monoclinic zirconium dioxide, Y<sub>Zr</sub> center, charge 0, spin 1/2, about C1 symmetry, nucleus: Zr with 7 O at 2.06 to 2.19 Å, 2.19 Å from the atom with the most spin; PBEsol on HSE06 geometries (remark: a lower, rearranged state exists; the isotropic part is numerically unsure by about 3 MHz; the isotropic part lacks core polarization); isotropic component of the ⁹¹Zr hyperfine tensor 6.72 MHz